the gas-phase dissociative ionization e⁻ + AlPhCl2 → AlCl2 + Ph⁺ + 2 e⁻ by B2GP-PLYP-D3(BJ)//ωB97X-D3(BJ) (remark: not checked against measurements) → thermochemical threshold at 0 K 12.24 eV
the gas-phase dissociative ionization e⁻ + OPh → Ph⁺ + O + 2 e⁻, parent molecule: phenoxyl radical by PBE0-D3(BJ)//ωB97X-D3(BJ) (remark: not checked against measurements) → thermochemical threshold at 0 K 13.69 eV
gas-phase dissociative electron attachment e⁻ + Ru(cod)(CO)2 → Ru(cod)(CO)⁻ + CO, cod: 1,5-cyclooctadiene by r2SCAN-D4//ωB97X-D3(BJ) (remark: not checked against measurements) → thermochemical threshold at 0 K 1.07 eV
the gas-phase dissociative ionization e⁻ + PH2(NEt2) → PH(NEt2)⁺ + H + 2 e⁻ by ωB97M-V//ωB97X-D3(BJ) (remark: not checked against measurements) → thermochemical threshold at 0 K 9.55 eV